First-principles data

* CaSnO3 (R-3), Cu substituting for Ca, 1 in 8: PBEsol net spin moment of the cell 1 μB, largest spin moment on one atom 0.574 μB
* AlNa3As2 (Ibam), tin at the arsenic position (SnAs), 1 in 16: r2SCAN+rVV10 net spin moment of the cell 1 μB, largest spin moment on one atom 0.244 μB
* ordered InSe0.875S0.125 (P3m1), neutral fluorine at an interstitial site (F(i)), 48-atom cell: r2SCAN+D3(BJ) (remark: doubtful: the moment doesn't fit the electron count, so bands are partly filled on this k-mesh) net spin moment of the cell 0.556 μB, largest spin moment on one atom 0.046 μB
* CdAg3KC6N6 (P312), neutral vacant carbon site (VC), 34-atom cell: LDA net spin moment of the cell 2.001 μB, largest spin moment on one atom 1.182 μB
* ordered Cd0.125Zn0.875Te (P3m1), gallium at the zinc position (GaZn) (site 5 of 7), 1 in 21: r2SCAN+D3(BJ) (remark: doubtful) net spin moment of the cell 0.249 μB, largest spin moment on one atom 0.062 μB
* LaYTiO5 (P1), neutral Ti vacancy, 32-atom cell: GAM (remark: doubtful: the moment doesn't fit the electron count, so bands are partly filled on this k-mesh) net spin moment of the cell 2.89 μB, largest spin moment on one atom 1.043 μB
* Ba2Sc2O5 (C2/c), H substituting for O (site 2 of 4), 1 in 20: r2SCAN (remark: doubtful: two programs disagree under PBEsol) net spin moment of the cell 1 μB
* hexagonal perovskite Ta4Ba5O15, gadolinium at the barium position (GdBa) (site 1 of 3), 1 in 5: PBEsol (remark: doubtful) net spin moment of the cell 6.581 μB, largest spin moment on one atom 6.684 μB
* Ru2Co (P-3m1), Fe substituting for Ru, 1 in 18: r2SCAN+rVV10 (remark: doubtful) net spin moment of the cell 23.46 μB
* RuSrTeO6 (P312), nitrogen at the oxygen position (NO), 1 in 18: N12 net spin moment of the cell 5 μB, largest spin moment on one atom 1.454 μB
* Ni4MgO8 (R-3m), sulfur at the oxygen position (SO) (3-fold site), 1 in 16: r2SCAN (remark: not the ground state) net spin moment of the cell 3.999 μB, largest spin moment on one atom 1.678 μB
* manganese telluride (I-4m2), bismuth at the tellurium position (BiTe), 1 in 16: PBEsol (remark: doubtful) net spin moment of the cell 0.230 μB, largest spin moment on one atom 4.109 μB